bare (-111) surface of monoclinic ZrO2, surface O atom (bonded to 2 Zr, and to Ti of the adsorbate; 0.1 Å above the adsorbate-free surface's top heavy atom) beside intact adsorbed TiCl4, coverage 0.75 per nm² by r2SCAN+rVV10 => shortest bond length O-Zr 2.15 Å, longest bond length O-Zr 2.34 Å, bond length O-Ti (to the adsorbate) 1.74 Å